Computed values

Formula	Symmetry	Case	Functional	Nearest-neighbour S–Al distance, charge state -1 [Å]	Magnitude of the S displacement from its lattice site for defect charge -1 [Å]
ordered AlSb0.75As0.25	P-43m, no. 215	substitutional S impurity at the Sb site (S_Sb), ordered phase of the alloy	DD-RSH-CAM	2.28	0.63